{"formula": "parallel bilayer WSe₂ on the sliding pathway with initial state AbA BcB and final state AbA CaC", "case": "at +1% biaxial strain, sites lettered from the bottom, anions in capitals", "xc": "rev-vdW-DF2", "remark": "not checked against measurements; sensitive to the choice of valence shells", "energy of a shear domain wall (Frenkel-Kontorova model) [eV/nm]": 0.934, "energy of a tensile domain wall (Frenkel-Kontorova model) [eV/nm]": 1.463, "width of a tensile domain wall (Frenkel-Kontorova model) [nm]": 6.12}